Computed values

the 8-formula-unit BaTiO3 perovskite supercell with 1 Zr substituted for Ti (R3m, stress-free, axes a_pc ≤ b_pc ≤ c_pc) was studied in r2SCAN+rVV10 (remark: not checked against measurements; the cell is polar, so this may be a frozen ferroelectric's response; includes local shifts around the defects), where its ionic polarization from formal charges equals 21.4 μC/cm².
Within r2SCAN+rVV10//rev-vdW-DF2, the reaction NH3* + O* → NH2* + OH* on Ir(111) precovered with 7.8 O per nm² (1.03 nm² cell) (remark: not checked against measurements) is found to have a reaction energy (each species adsorbed separately) of 0.85 eV.
Within ωB97M-V//r2SCAN+rVV10, the reaction Ru(dmbd)(CO)3 → Ru(dmbd)(CO)2* + CO (Ru(dmbd)(CO)3 = tricarbonyl(2,3-dimethylbutadiene)ruthenium) at a full inhibitor layer of acetic acid (bound by AcOH + NH2* → C2H3O2* + NH3; 4.3 per nm²) on amorphous Si3N4 with 4.3×10¹⁴ cm⁻² NH2 and 4.3×10¹⁴ cm⁻² NH (supercell area of 1.16 nm²) (remark: not checked against measurements; its edge-sharing tetrahedra may be unusually reactive; one patch of a glass that a learned potential made; the slab has a lower form) is found to have a reaction energy (from the separated reactants to the separated products) of 1.61 eV.
Within rev-vdW-DF2, Ta3O8 [Pmma] (remark: not checked against measurements; open d shells are described poorly without a U) is found to have a formation energy of -2.78 eV per atom.
Within ωB97X-D3(BJ), an intermediate complex in the gas-phase insertion reaction of MoOCl3 with SiCl2 forming MoO(SiCl3)Cl2 (doublet, with both the old and the new bonds) is found to have an entropy at 298 K and 1 bar relative to the separated reactants of -180.3 J/(mol K), a total Hirshfeld charge on the first reactant's atoms of -0.12 e and a net spin population on the first reactant's atoms of 0.97.
SiCl2F2(ads) → SiCl2F(ads) + F(ads) on Si-terminated CoSi2(111) was studied in r2SCAN+rVV10//rev-vdW-DF2 (remark: not checked against measurements), where its reaction energy (each species adsorbed separately) equals -0.60 eV.
Within PBE0-D3(BJ)//ωB97X-D3(BJ), gaseous TiBr (name: titanium monobromide) (remark: not checked against measurements) is found to have an adiabatic ionization energy of 7.03 eV, a vertical electron affinity of 0.99 eV, an adiabatic electron affinity of 1.03 eV and an anion vertical detachment energy of 1.10 eV.
Within r2SCAN-D4/SMD//B3LYP-D4, the aqueous cleavage of the Sn-O bond of Sn(OH)3-OZn(OH)(H2O)2 (a cluster model of an oxide of In, Ga, Zn or Sn, such as IGZO or ITO) by HF (explicit solvation by 3 further H2O, 1 mol dm⁻³ etchant, mechanism in which the metal first coordinates the new ligand) (remark: this method missed its lab check; the metal has fewer neighbors than in many solids, so may react far more easily than its film; the metal may hold too few waters; ωB97M-V's barriers on metals are below measured ones; forms with a further bridge, which can be much lower, were left out) is found to have a Gibbs energy barrier at 25 °C (largest rise from the reactants or any minimum reached first) of 62.8 kJ/mol and a log10 of the Eyring rate per bond in s⁻¹ (25 °C, 1 mol/L of etchant) of 1.8.
Within GGA-PBEsol, Co on Ti's site at the prismatic ⟨a⟩ edge dislocation in Ti [P63/mmc] (Burgers vector 1/3⟨11-20⟩, line along [0001], glide plane (1-100), one defect per 9.2 Å of line) is found to have a distance from Co to its nearest atom (in the bulk) of 2.42 Å and a Löwdin charge of Co (in the bulk) of 0.20 e.
Within r2SCAN+rVV10, initially unpassivated InP(110) with fluorine adsorbed to an areal density of 20.4 atoms/nm² (cell area 1.47 nm²) (remark: a rebuilt layer, which a real surface needn't reach; from a provisional projection) is found to have a mean F-P ICOHP (added F bonded to 1 P) of -9.35 eV and a mean F-P bond order ICOBI (added F bonded to 1 P) of 0.71.
Within transition-state theory on rev-vdW-DF2//r2SCAN+rVV10, the reaction Ru(EtCp)2 → C14H17Ru* + H* (by C-H scission; Ru(EtCp)2 = bis(ethylcyclopentadienyl)ruthenium) at a full inhibitor layer of methanesulfonic acid (bound by MeSO3H → CH3SO3* + ½ H2; 5.7 per nm²) on bare Ru(0001) surface (1.57 nm² supercell, gas pressure 10 Pa) (remark: not checked against measurements; an inhibitor lifts off the surface, over an unknown barrier; assumes that the H is carried off; includes a rearrangement of the surface; the inhibitors move aside, over an unknown barrier; with estimated vibrations) is found to have a log10 of the net rate per site in s⁻¹, ignoring competing reactions (150 °C) of -14.2, a log10 of the net rate per site in s⁻¹, ignoring competing reactions (250 °C) of -11.8 and a log10 of the net rate per site in s⁻¹, ignoring competing reactions (350 °C) of -10.1.
thiophene adsorbed on α-cristobalite SiO2(101) with 4.9 single silanols per nm² (molecular adsorption, coverage 0.61 nm⁻²) was studied in HSE06-D3//r2SCAN+rVV10 (remark: the same calculation in r2SCAN+rVV10 missed its lab check), where its adsorption energy (negative if bound) equals -0.61 eV.
Within r2SCAN+rVV10, a slab model of the monoclinic Hf0.5Zr0.5O2 (011) surface (P21/c, free-standing, 8 cation layers) (alternating Hf/Zr planes, under +3% in-plane biaxial strain, no adsorbates) (remark: not checked against measurements) is found to have a spacing between cation layers 1 and 2 (counted from the face with the higher vacuum level) of 1.159 Å, a spacing between cation layers 2 and 3 (counted from the face with the higher vacuum level) of 2.291 Å, a spacing between cation layers 3 and 4 (counted from the face with the higher vacuum level) of 1.401 Å, a spacing between cation layers 4 and 5 (counted from the face with the higher vacuum level) of 2.180 Å, a spacing between cation layers 5 and 6 (counted from the face with the higher vacuum level) of 1.402 Å and a spacing between cation layers 6 and 7 (counted from the face with the higher vacuum level) of 2.304 Å.
gaseous Rh(C5Me5)(CO)2 was studied in ωB97M-V//PBE0-D3(BJ), where its ground-state spin multiplicity equals 1.
Within ωB97M-V without VV10//ωB97X-D3(BJ), gaseous WOCl4(C2H4) (name: tetrachloro(ethylene)oxotungsten) is found to have a dipole moment of 2.25 D.
Within rev-vdW-DF2, CH3C/IrAl(110), Al/Ir-terminated surface (A = 1.02 nm²) (remark: not checked against measurements) is found to have a mean formation energy per adsorbate (9.8 per nm², against CH4(g) and H2(g)) of 2.53 eV.